Simulation summary

AlSb (F-43m) with Sn on 3.12% of the Al sites (5.4×10²⁰ cm⁻³), periodic array of neutral dopants, at the undoped r2SCAN+rVV10 lattice, no spin-orbit coupling; HSE06 on r²SCAN geometries (remark: not checked against measurements); L-valley energy relative to the conduction band minimum in the undoped host 0.191 eV; conduction valley offset ΔE_Γ from the band edge (undoped host) 0.527 eV
GaSb (F-43m) with 6.25% of the Sb atoms replaced by O (1.1×10²¹ cm⁻³), periodic neutral dopants, r2SCAN+rVV10 lattice of the undoped material, dopant site symmetry 3m, SOC not included; r2SCAN (remark: not checked against measurements; another form is close in energy, and other methods may prefer it; its carriers are neither clearly free nor bound); L-valley energy relative to the conduction band minimum in the undoped host 0.195 eV; energy of the Δ valley (0.81 of the way from Γ to X) above the conduction band minimum in the undoped host 0.559 eV
SiGe (F-43m) with Cd on 6.25% of the Ge sites (1.5×10²¹ cm⁻³), ordered alloy, periodic array of neutral dopants, at the undoped r2SCAN lattice, no spin-orbit coupling; HSE06 on r²SCAN geometries (remark: not checked against measurements); L-valley energy relative to the conduction band minimum in the undoped host 0.426 eV
GaP:S (F-43m, N_S = 3.9×10²⁰ cm⁻³, 1.56% of P sites), periodic charge-neutral doping, pristine r2SCAN lattice constants, SOC not included; r2SCAN (remark: not checked against measurements); L-valley energy relative to the conduction band minimum in the undoped host 0.184 eV; doping-induced shift of the L valley relative to the conduction band edge 0.017 eV; conduction valley offset ΔE_Γ from the band edge (undoped host) 0.486 eV; change with doping in the energy of the zone-centre valley relative to the conduction band edge -0.068 eV
GaSb (F-43m) with S on 1.56% of the Sb sites (2.7×10²⁰ cm⁻³), periodic array of neutral dopants, at the undoped r2SCAN+rVV10 lattice, no spin-orbit coupling; LAK on r²SCAN geometries (remark: not checked against measurements); L-valley energy relative to the conduction band minimum in the undoped host 0.129 eV; energy of the Δ valley (0.81 of the way from Γ to X) above the conduction band minimum in the undoped host 0.464 eV
GaSb:P (F-43m, N_P = 5.5×10²⁰ cm⁻³, 3.12% of Sb sites), periodic dopant array, charge state q = 0, cell fixed to the undoped r2SCAN+rVV10 lattice, no SOC; r2SCAN (remark: not checked against measurements); L-valley energy relative to the conduction band minimum in the undoped host 0.194 eV; doping-induced shift of the L valley relative to the conduction band edge 0.041 eV; energy of the Δ valley (0.81 of the way from Γ to X) above the conduction band minimum in the undoped host 0.557 eV; doping-induced shift of the conduction band valley at 0.81 of the way from Γ to X relative to the band edge 0.073 eV
GaSb (F-43m) with 6.25% of the Ga atoms replaced by Be (1.1×10²¹ cm⁻³), periodic dopant array, charge state q = 0, cell fixed to the undoped r2SCAN+rVV10 lattice, no SOC; r2SCAN (remark: not checked against measurements); L-valley energy relative to the conduction band minimum in the undoped host 0.195 eV; doping-induced shift of the L valley relative to the conduction band edge -0.072 eV; energy of the Δ valley (0.81 of the way from Γ to X) above the conduction band minimum in the undoped host 0.559 eV; doping-induced shift of the conduction band valley at 0.81 of the way from Γ to X relative to the band edge -0.107 eV
ZnTe (F-43m) with Cl on 6.25% of the Te sites (1.1×10²¹ cm⁻³), periodic array of neutral dopants, at the undoped r2SCAN+rVV10 lattice, no spin-orbit coupling; TASK on r²SCAN geometries (remark: not checked against measurements); L-valley energy relative to the conduction band minimum in the undoped host 0.263 eV; doping-induced shift of the L valley relative to the conduction band edge 0.283 eV
GaSb:Si (F-43m, N_Si = 2.7×10²⁰ cm⁻³, 1.56% of Ga sites), periodic dopant array, charge state q = 0, cell fixed to the undoped r2SCAN+rVV10 lattice, no SOC; TASK on r²SCAN geometries (remark: not checked against measurements); L-valley energy relative to the conduction band minimum in the undoped host 0.217 eV; doping-induced shift of the L valley relative to the conduction band edge 0.036 eV; energy of the Δ valley (0.81 of the way from Γ to X) above the conduction band minimum in the undoped host 0.670 eV; doping-induced shift of the conduction band valley at 0.81 of the way from Γ to X relative to the band edge 0.010 eV
SiGe:V (F-43m, N_V = 7.3×10²⁰ cm⁻³, 3.12% of Ge sites), ordered alloy phase, periodic dopants in the neutral charge state, undoped r2SCAN lattice vectors, spin-orbit effects omitted; r2SCAN (remark: not checked against measurements); L-valley energy relative to the conduction band minimum in the undoped host 0.421 eV; doping-induced shift of the L valley relative to the conduction band edge 0.007 eV
GaAs:Ca (F-43m, N_Ca = 6.9×10²⁰ cm⁻³, 3.12% of Ga sites), periodic charge-neutral doping, pristine r2SCAN lattice constants, SOC not included; r2SCAN (remark: not checked against measurements); L-valley energy relative to the conduction band minimum in the undoped host 0.409 eV; doping-induced shift of the L valley relative to the conduction band edge 0.014 eV
AlSb (F-43m) with 6.25% of the Al atoms replaced by Sn (1.1×10²¹ cm⁻³), periodic dopant array, charge state q = 0, cell fixed to the undoped r2SCAN+rVV10 lattice, no SOC; HSE06 on r²SCAN geometries (remark: not checked against measurements; its carriers are neither clearly free nor bound); L-valley energy relative to the conduction band minimum in the undoped host 0.191 eV; conduction valley offset ΔE_Γ from the band edge (undoped host) 0.524 eV